Computed values

Crystal	System	Theory	Remark	Result
a-Si3N4 with 4.3 NH2/nm² and 4.3 NH/nm²	reaction N-H* + Hf(NMe2)4 → N-Hf(NMe2)3* + HNMe2 (Hf(NMe2)4 = tetrakis(dimethylamido)hafnium) at a full inhibitor layer of trichloro(propyl)silane (bound by Si(nPr)Cl3 + H* → SiC3H7Cl2* + HCl; 2.6 per nm²), 1.16 nm² surface unit cell, gas-phase pressure of 10 Pa	transition-state theory on r2SCAN+rVV10	not checked against measurements; an unconfirmed saddle; its edge-sharing tetrahedra may be unusually reactive; one patch of a glass that a learned potential made; the slab has a lower form; with estimated vibrations	kB T² d ln k/dT for the reaction from the adsorbed state at 250 °C 2.43 eV; log10 of the pre-exponential factor for the reaction from the adsorbed state in s⁻¹ at 250 °C 8.6; log k (base 10, k in s⁻¹) for the surface reaction from the adsorbed state at 250 °C -14.8; log10 of the reverse rate constant in s⁻¹ at 250 °C 7.9; base-10 logarithm of the reactive sticking coefficient, 250 °C -27.4
clean (0001) surface of cobalt	reaction CoCp2 → C10H9Co* + H* (by C-H scission; CoCp2 = bis(cyclopentadienyl)cobalt) at a full inhibitor layer of (dimethylamino)trimethylsilane (bound by SiMe3(NMe2) → SiC5H14N* + ½ H2; 2.0 per nm²), 1.47 nm² surface unit cell, gas-phase pressure of 10 Pa	transition-state theory on r2SCAN+rVV10	not checked against measurements; the inhibitors move aside, over an unknown barrier; with estimated vibrations	kB T² d ln k/dT for the reaction from the adsorbed state at 250 °C 0.54 eV; log10 of the pre-exponential factor for the reaction from the adsorbed state in s⁻¹ at 250 °C 11.2; log k (base 10, k in s⁻¹) for the surface reaction from the adsorbed state at 250 °C 6.0; base-10 logarithm of the reactive sticking coefficient, 250 °C -4.7
bare Ru(0001)	reaction HfCp(NMe2)3 → C11H22HfN3* + H* (by C-H scission; HfCp(NMe2)3 = (cyclopentadienyl)tris(dimethylamido)hafnium) at a full inhibitor layer of trimethoxy(propyl)silane (bound by Si(nPr)(OMe)3 → SiC6H15O3* + ½ H2; 1.9 per nm²), 1.57 nm² cell, gas at 10 Pa	transition-state theory on r2SCAN+rVV10	not checked against measurements; an unconfirmed saddle; the inhibitors move aside, over an unknown barrier; with estimated vibrations	kB T² d ln k/dT for the reaction from the adsorbed state at 250 °C 1.52 eV; log10 of the pre-exponential factor for the reaction from the adsorbed state in s⁻¹ at 250 °C 8.4; log k (base 10, k in s⁻¹) for the surface reaction from the adsorbed state at 250 °C -6.3; log10 of the reverse rate constant in s⁻¹ at 250 °C 6.8; base-10 logarithm of the reactive sticking coefficient, 250 °C -18.9
amorphous Al2O3 surface with an OH density of 7.2 nm⁻²	reaction [C2H5O]* + Mo(cht)(CO)3 → [C2H5O]Mo(cht)(CO)2* + CO (Mo(cht)(CO)3 = tricarbonyl(cycloheptatriene)molybdenum) at a full inhibitor layer of ethanol (bound by EtOH + OH* → C2H5O* + H2O; 5.4 per nm²), less one molecule per cell,, 1.11 nm² surface unit cell, gas-phase pressure of 10 Pa	transition-state theory on rev-vdW-DF2//r2SCAN+rVV10	not checked against measurements; a spectator ligand has slipped on or left its metal; from a constrained structure, not a true saddle; one patch of a glass that a learned potential made; the slab has a lower form; with estimated vibrations	kB T² d ln k/dT for the reaction from the adsorbed state at 250 °C 1.58 eV; log k (base 10, k in s⁻¹) for the surface reaction from the adsorbed state at 250 °C -2.1; log10 of the reverse rate constant in s⁻¹ at 250 °C 9.7; base-10 logarithm of the reactive sticking coefficient, 250 °C -13.7